Calculated properties

Q: What does r²SCAN give for Sr2PH (space group P21/c)?
A: The electron mass (along [101]) is 0.67 m_e, the electron mass (along b) is 1.3 m_e and the electron mass (at 3° from [10−1]) is 2.2 m_e.

Q: What does r2SCAN+U+rVV10 give for NaW2O2Br6 (space group Imm2)?
A: The mean Bader basin volume (Na) is 10.2 Å³, the mean Bader basin volume (W) is 12.8 Å³, the mean Bader basin volume (O) is 13.8 Å³ and the mean Bader basin volume (Br) is 33.9 Å³.

Task: estimate the r2SCAN+rVV10 result for MgBeTe2 (space group I-42d).
Answer: electron density of states mass 0.38 m_e, effective density of conduction states at 300 K 5.9e+18 per cm³, distance to the next conduction band 0.78 eV, hole mass 0.65 m_e, hole density of states mass 1.0 m_e and effective density of valence states at 300 K 2.6e+19 per cm³

Q: What does r²SCAN give for Ba3Zn5In2O11 (space group F-43m)?
A: The field gradient Vzz (Ba) is -8.18 ×10²¹ V/m², the field gradient's asymmetry (Ba) is 0.43, the quadrupole coupling size (Ba) is 46.7 MHz, the highest NQR line (Ba) is 24.1 MHz, the field gradient Vzz (In) is -0.60 ×10²¹ V/m² and the field gradient's asymmetry (In) is 0.00.